First-principles data

(110)-oriented CuNi5 surface [P4/mmm], thickness t = 3.5 Å; HSE12s (remark: doubtful: the cells may be in different spin or electronic states, so their differences needn't come from the stated change); average DOS within approximately ±0.2 eV of the Fermi level 0.201 states/eV per atom; DOS spin polarization near EF 3.36 %; largest local magnetic moment (spin contribution) 1.053 μB
(100)-oriented Nb3Ti2N5 surface [C2/m], thickness t = 10.2 Å; mBEEF; average DOS within approximately ±0.2 eV of the Fermi level 0.401 states/eV per atom
(010)-oriented Pd2B surface [Pnnm], thickness t = 12.7 Å; HSEsol; average DOS within approximately ±0.2 eV of the Fermi level 0.232 states/eV per atom
(110)-oriented IrV8 surface [I4/mmm], thickness t = 18.8 Å; r²SCAN; average DOS within approximately ±0.2 eV of the Fermi level 1.065 states/eV per atom
InAgLaMg [F-43m]; OFR2; average DOS within approximately ±0.2 eV of the Fermi level 0.441 states/eV per atom; avg. Fermi velocity vF 6.260 10⁵ m/s
Al4N2PAs [P3m1]; HLE17; average DOS within approximately ±0.2 eV of the Fermi level 0.028 states/eV per atom
ordered Hf0.5Zr0.5WC2 [C2/m]; r2SCAN+SOC; average DOS within approximately ±0.2 eV of the Fermi level 0.279 states/eV per atom
CaCo2Si2 [I4/mmm]; r²SCAN; average DOS within approximately ±0.2 eV of the Fermi level 0.353 states/eV per atom
Mn2VNb, (110) film, ~10 Å thick, outermost Mn replaced by Re; HSE; average DOS within approximately ±0.2 eV of the Fermi level 0.459 states/eV per atom
(001)-oriented Sn6Cu3Co surface [P21/c], thickness t = 9.1 Å; LDA; average DOS within approximately ±0.2 eV of the Fermi level 0.452 states/eV per atom
(001)-oriented HfB12 surface [Fm-3m], thickness t = 11.0 Å; HSE; average DOS within approximately ±0.2 eV of the Fermi level 0.114 states/eV per atom
(110)-oriented PdRhSc2 surface [P4/mmm], thickness t = 4.5 Å; r²SCAN; average DOS within approximately ±0.2 eV of the Fermi level 0.604 states/eV per atom
Pd6NiIn5 [Immm], (001) surface, 6.5 Å film; r2SCAN+rVV10; average DOS within approximately ±0.2 eV of the Fermi level 0.443 states/eV per atom
CuPd2Hf [I4/mmm]; HISS+SOC; average DOS within approximately ±0.2 eV of the Fermi level 0.304 states/eV per atom; avg. Fermi velocity vF 6.645 10⁵ m/s
(110)-oriented B19 PtMo surface, thickness t = 5.8 Å; HSE; average DOS within approximately ±0.2 eV of the Fermi level 0.740 states/eV per atom
(100)-oriented PtMgBaGe2 surface [I-4m2], thickness t = 4.4 Å; SG4 (remark: doubtful); average DOS within approximately ±0.2 eV of the Fermi level 0.509 states/eV per atom